DFT results

According to LDA on r2SCAN+rVV10 geometries, Hf dopant on the Al sublattice at the (10-10)-plane 180° domain wall in wurtzite AlN (zigzag inversion domain boundary (IDB*), charge state q = +1, one defect per 185 Å² of wall, planar wall motion) (remark: not checked against measurements; uncorrected for its images' field, which can attract the wall) has an energy barrier for the DW to step through the point defect, easy direction of motion of 5.317 eV, a domain-wall step barrier through the defect, harder direction of 5.320 eV, an Ea for domain-wall motion past the defect (overall, easy direction) of 5.819 eV and a ΔE_barrier for the DW to pass the defect, overall, harder direction of 5.819 eV.